Simulation summary

Q: What does HSE06-D3(BJ)//r2SCAN+rVV10 give for the etch step (*O)2SiF2 + CF4(g) → (*O)SiF3 + *OCF3 (CF4 breaking the Si-O back bond; once the site has reacted with 1 HF) on (101) surface of α-cristobalite SiO2 with a single-silanol density of 4.9 nm⁻² (1.63 nm² supercell) (remark: not checked against measurements)?
A: The E_ads of the reactant (negative if bound) is -0.15 eV, the relative energy of the product (separated reactants = 0) is 0.40 eV and the energy change on forming the product from the separated reactants at the most favourable site identified is 0.25 eV.

Q: What does r2SCAN+rVV10 give for the reaction PH3(g) → PH2* + H* (dissociative adsorption) at two bonded surface atoms (bare Si and bare Si) on otherwise H-terminated Si(110) (surface cell area 1.25 nm²) (remark: not checked against measurements)?
A: The reactant adsorption energy (negative if bound) is -1.12 eV and the product energy referenced to the separated reactants is -2.45 eV.